Computed values

The band of the scissor of SiH2 bonded to C and Ge (one mode per cell) at the reacting site after the step SiH3CH3(g) → SiH2CH3* + H* (at the two atoms of one dimer (bare Si and bare Ge)) on clean Si(001)-2×1 (2.4 nm² cell) was studied in r2SCAN+rVV10 (remark: not checked against measurements; this method's intensities are noisy on Si and Ge, and weak ones by twofold or more; the product may have lower forms), where its infrared intensity (per cell, field normal to the surface) equals 2.2 km/mol.
Within r2SCAN+rVV10, the band of the bend of OH bonded to Si (mixed with the bend of CH bonded to two C and Hf; the higher in wavenumber of 2 such; one mode per cell) at the reacting site after the step O-H* + Hf(MeCp)2Me(OMe) → O-Hf(MeCp)2(OMe)* + CH4 on α-cristobalite SiO2(101) surface with 4.9 single silanol groups per nm² (supercell cross-section 1.6 nm²) (remark: not checked against measurements; the product may have lower forms) is found to have an infrared intensity (per cell, field normal to the surface) of 120 km/mol.